First-principles data

[HSE06] ZrNbMn4 [F-43m], Pb substituting for Nb, 1 in 4 (remark: doubtful): net spin moment of the cell = 52.02 μB
[r²SCAN+rVV10+SOC] AlPt₅ [P4/mmm, no. 123], (110) facet, 9.8 Å thick: computed band gap = 0.00 eV